{"formula": "intermetallic HfNi3Zn2", "sg": "P-3m1, #164", "case": "Cu-for-Zn substitution (next to 3 Hf, 8 Ni and 3 Zn), 1 in 12", "xc": "r²SCAN+rVV10", "energy of substitution [eV]": 0.46}
{"formula": "lanthanum palladium gallium silicide (LaPdGa2Si)", "sg": "C2, #5", "case": "Ni-for-Si substitution, 1 in 5", "xc": "PET-OMat-S (machine-learned potential)", "energy of substitution [eV]": 0.44}
{"formula": "V2Pt9Au", "sg": "P4/mmm", "case": "Ni substituting for Pt (site 4 of 4), 1 in 18", "xc": "PET-OMat-S (machine-learned potential)", "energy of substitution [eV]": 0.10}
{"formula": "C15 TaV2", "sg": "Fd-3m", "case": "In substituting for V, 1 in 16", "xc": "OFR2", "remark": "doubtful: it includes the strain energy of another functional's geometry", "energy of substitution [eV]": 0.52}
{"formula": "In3Ga4As2Sb5", "sg": "P1, #1", "case": "S-for-As substitution (next to 3 Ga and 1 In), 1 in 4", "xc": "PET-OMat-S (machine-learned potential)", "energy of substitution [eV]": -0.13}
{"formula": "zeta′-Au5Sn", "case": "Y-for-Au substitution (next to 10 Au and 2 Sn), 1 in 20", "xc": "optB86b-vdW", "remark": "doubtful: it includes the strain energy of another functional's geometry", "energy of substitution [eV]": -2.31}
{"formula": "WFeCo2", "sg": "P4/mmm", "case": "Ni substituting for Fe, 1 in 8", "xc": "PBEsol", "remark": "doubtful: the cells may be in different spin or electronic states, so their differences needn't come from the stated change", "energy of substitution [eV]": -0.01}
{"formula": "TiAl3-type Pd3In", "case": "Tl-for-In substitution, 1 in 8", "xc": "PBEsol", "energy of substitution [eV]": 0.95}
{"formula": "wolframite-type indium vanadate", "sg": "P2/c, #13", "case": "Ge-for-In substitution, 1 in 4", "xc": "HSE06", "energy of substitution [eV]": 0.07}
{"formula": "Ta2CN", "sg": "Cmc21", "case": "S substituting for N, 1 in 8", "xc": "r2SCAN", "energy of substitution [eV]": 1.15}
{"formula": "silver arsenide (Ag8As)", "sg": "I4/mmm, #139", "case": "Pt-for-Ag substitution (next to 11 Ag and 1 As), 1 in 24", "xc": "HSE06", "remark": "doubtful: it includes the strain energy of another functional's geometry", "energy of substitution [eV]": -0.37}
{"formula": "TaTe2H", "sg": "R3m", "case": "Br substituting for Te (site 2 of 2), 1 in 32", "xc": "rVV10", "remark": "doubtful", "energy of substitution [eV]": 0.25}
{"formula": "Cd6SSe2Te3", "sg": "Pmm2", "case": "Cl substituting for Se, 1 in 4", "xc": "r2SCAN", "energy of substitution [eV]": 0.56}
{"formula": "gallium aluminum antimonide (Ga5AlSb6)", "sg": "Pmm2, #25", "case": "In-for-Ga substitution (site 2 of 3), 1 in 10", "xc": "mBEEF", "remark": "doubtful: it includes the strain energy of another functional's geometry", "energy of substitution [eV]": 0.11}
{"formula": "cobalt silver sulfide (Co2AgS4)", "sg": "I41/amd, #141", "case": "Bi-for-Ag substitution, 1 in 4", "xc": "AM05", "remark": "doubtful: it includes the strain energy of another functional's geometry", "energy of substitution [eV]": 0.65}
{"formula": "MgZr3N", "sg": "Cmcm", "case": "Ta substituting for Zr (15-fold site), 1 in 18", "xc": "PBEsol", "energy of substitution [eV]": 0.81}
{"formula": "lithium lanthanum bismuth selenide (Li2LaBiSe4)", "sg": "P2/m, #10", "case": "P-for-Se substitution (next to 2 Bi, 1 La and 3 Li), 1 in 16", "xc": "PET-OMat-S (machine-learned potential)", "energy of substitution [eV]": 1.89}
{"formula": "Al3PAsSb", "sg": "P3m1, #156", "case": "Te-for-Sb substitution, under +2.4% of biaxial strain in the (0001) plane (on the ordered crystal's own axes), 1 in 4", "xc": "PET-OMat-S (machine-learned potential)", "energy of substitution [eV]": -0.27}
{"formula": "wurtzite cadmium sulphide", "sg": "P63mc, #186", "case": "Zr-for-Cd substitution, 1 in 18", "xc": "r²SCAN+D3(BJ)", "remark": "doubtful", "energy of substitution [eV]": 0.10}
{"formula": "TaIrCu4", "sg": "F-43m", "case": "Zn substituting for Cu, 1 in 16", "xc": "MACE-MPA-0 (machine-learned potential)", "energy of substitution [eV]": -0.19}
{"formula": "intermetallic Mg5GaSn", "sg": "P4/mmm, #123", "case": "Hg-for-Ga substitution, 1 in 8", "xc": "PET-OMAD-S (machine-learned potential)", "energy of substitution [eV]": -0.41}
{"formula": "Sn2Si5", "sg": "P1", "case": "B substituting for Si (site 10 of 10), 1 in 20", "xc": "HSE06", "remark": "doubtful", "energy of substitution [eV]": 0.78}
{"formula": "intermetallic Pd12AuIn3", "sg": "P4/mmm, #123", "case": "Ge-for-In substitution (site 2 of 2), 1 in 6", "xc": "r2SCAN", "energy of substitution [eV]": 0.64}
{"formula": "titanium selenide (Ti3Se4)", "sg": "P63/m, #176", "case": "Al-for-Ti substitution, 1 in 12", "xc": "PBEsol", "energy of substitution [eV]": 2.07}